Compound & Space group & System & Theory & Remark & Result \\
\hline
H$_4$MnPO$_5$F & P$\bar{1}$ & neutral H vacancy (site 3 of 4), calculated in a cell of 24 atoms & PBEsol+DMFT & - & largest lasting moment of a d shell in the paramagnet 4.865 μB; largest instantaneous moment of a d shell 4.878 μB \\
ZrMn2B2 & I4/mmm & (100) surface, 6.7 Å film & HISS & doubtful: it includes the strain energy of another functional's geometry & surface energy 1.7 J/m² \\
Ca$_2$AuGa & P4/mmm & neutral Ga vacancy, pure-element reservoirs, 32-atom supercell & DFT-HSE06 & doubtful: it includes the strain energy of another functional's geometry & formation energy 0.8 eV \\
ZrCo2Ni4 & I4/mmm & (101) surface, 7.3 Å film & DFT-HSE06 & - & net magnetic moment 0.8 μB per atom \\